First-principles data

rev-vdW-DF2 run on pristine (110) surface of rutile SnO2, ordered monolayer of the thiol C6H5F9S (R-SH → RS* + H*, R = 1H,1H,2H,2H-perfluorohexyl, H* on a surface anion), 2.33 molecules/nm², 1 per cell (remark: this kind of calculation missed its lab check; sensitive to the slab's thickness; such changes were mostly too negative) finished: change in work function on coating (the step in the vacuum level, with no band bending) = -0.16 eV
rev-vdW-DF2 run on bare Rh(111), ordered monolayer of the carboxylic acid C12H24O3 (R-COOH → RCOO* + ½ H2, R = 11-hydroxyundecyl), 4.6 molecules per nm², 2 per cell (remark: this kind of calculation missed its lab check; such changes were mostly too negative) finished: change in work function on coating = -2.20 eV
BEEF-vdW on rev-vdW-DF2 geometries run on bare tetragonal SrTiO3(001), SrO-ended, ordered monolayer of C6H6O (R-OH → RO* + H*, R = phenyl, H* on a surface anion), 4.95 molecules/nm², 3 per cell (remark: this kind of calculation missed its lab check; such changes were mostly too negative) finished: change in work function on coating (the step in the vacuum level, with no band bending) = 2.92 eV
BEEF-vdW on rev-vdW-DF2 geometries run on clean Al(111) single-crystal surface, ordered monolayer of the thiol C11H22S (R-SH → RS* + ½ H2, R = undec-10-enyl), 3.63 molecules/nm², 1 per cell (remark: this kind of calculation missed its lab check; such changes were mostly too negative; a thicker slab binds a little more weakly) finished: change in work function on coating = -0.51 eV
BEEF-vdW on rev-vdW-DF2 geometries run on bare Ag(111), ordered monolayer of the alcohol C8H18O (R-OH → RO* + ½ H2, R = octyl), 5.56 molecules per nm², 2 per cell (remark: this kind of calculation missed its lab check; such changes were mostly too negative) finished: change in work function on coating = -0.53 eV
rev-vdW-DF2 run on bare CoSi2(111), ending in a Si-Co-Si trilayer, ordered monolayer of the thiol C4H10S (R-SH → RS* + ½ H2, R = butyl), 5.47 molecules/nm², 2 per cell (remark: this kind of calculation missed its lab check; such changes were mostly too negative) finished: change in work function on coating = -2.30 eV
BEEF-vdW on rev-vdW-DF2 geometries run on clean AlN(10-10), ordered monolayer of the thiol C11H24OS (R-SH → RS* + H*, R = 11-hydroxyundecyl, H* on a surface anion), 4.32 molecules/nm², 2 per cell (remark: this kind of calculation missed its lab check; such changes were mostly too negative) finished: change in work function on coating (the step in the vacuum level, with no band bending) = -0.24 eV
rev-vdW-DF2 run on clean Pt(111) single-crystal surface, ordered monolayer of the phosphonic acid C6H2F5O3P (R-PO(OH)2 → RPO3H* + ½ H2, R = pentafluorophenyl), 3 molecules/nm², 1 per cell (remark: this kind of calculation missed its lab check; such changes were mostly too negative) finished: change in work function on coating = -0.37 eV
r²SCAN+rVV10 on rev-vdW-DF2 geometries run on clean Au(111) single-crystal surface, ordered monolayer of the alcohol C4H10O (R-OH → RO* + ½ H2, R = butyl), 4.58 molecules/nm², 1 per cell (remark: this kind of calculation missed its lab check; such changes were mostly too negative; without the herringbone reconstruction) finished: change in work function on coating = -0.78 eV
rev-vdW-DF2 run on clean MgO(100), ordered monolayer of the amine C10H6F17N (R-NH2 → RNH2*, R = 1H,1H,2H,2H-perfluorodecyl), 3.25 molecules/nm², 2 per cell (remark: this kind of calculation missed its lab check; such changes were mostly too negative) finished: change in work function on coating (the step in the vacuum level, with no band bending) = -0.80 eV
optB88-vdW on rev-vdW-DF2 geometries run on bare GaN(10-10), ordered monolayer of the phosphonic acid C6H7O3P (R-PO(OH)2 → RPO3H* + H*, R = phenyl, H* on a surface anion), 2.43 molecules per nm², 2 per cell (remark: this kind of calculation missed its lab check; such changes were mostly too negative; protons moved, so the layer isn't quite the equation's product) finished: change in work function on coating (the step in the vacuum level, with no band bending) = 0.47 eV
rev-vdW-DF2 run on clean Co(0001) single-crystal surface, ordered monolayer of the carboxylic acid C12H24O3 (R-COOH → RCOO* + ½ H2, R = 11-hydroxyundecyl), 5.44 molecules/nm², 2 per cell (remark: this kind of calculation missed its lab check; such changes were mostly too negative) finished: change in work function on coating = -1.13 eV
BEEF-vdW on rev-vdW-DF2 geometries run on bare monoclinic HfO2(001), ordered monolayer of the phosphonic acid C6H2F5O3P (R-PO(OH)2 → RPO3H* + H*, R = pentafluorophenyl, H* on a surface anion), 2.53 molecules per nm², 2 per cell (remark: this kind of calculation missed its lab check; such changes were mostly too negative; the surface may rebuild to a lower form; protons moved, so the layer isn't quite the equation's product; includes a rearrangement of the surface) finished: change in work function on coating (the step in the vacuum level, with no band bending) = -0.92 eV
r²SCAN+rVV10 on rev-vdW-DF2 geometries run on bare WC(0001), ending in W, ordered monolayer of the thiol C6H6S (R-SH → RS* + ½ H2, R = phenyl), 4.55 molecules/nm², 2 per cell (remark: this kind of calculation missed its lab check; such changes were mostly too negative) finished: change in work function on coating = -2.44 eV
rev-vdW-DF2 run on bare hexagonal La2O3(0001), ordered monolayer of the thiol C8H18S (R-SH → RS* + H*, R = octyl, H* on a surface anion), 2.99 molecules/nm², 2 per cell (remark: this kind of calculation missed its lab check; such changes were mostly too negative; includes a rearrangement of the surface) finished: change in work function on coating (the step in the vacuum level, with no band bending) = -0.41 eV
r²SCAN+rVV10 on rev-vdW-DF2 geometries run on clean (001) surface of monoclinic ZrO2, ordered monolayer of the phosphonic acid C10H6F17O3P (R-PO(OH)2 → RPO3H* + H*, R = 1H,1H,2H,2H-perfluorodecyl, H* on a surface anion), 3.73 molecules/nm², 1 per cell (remark: this kind of calculation missed its lab check; such changes were mostly too negative; the surface may rebuild to a lower form) finished: change in work function on coating (the step in the vacuum level, with no band bending) = 0.45 eV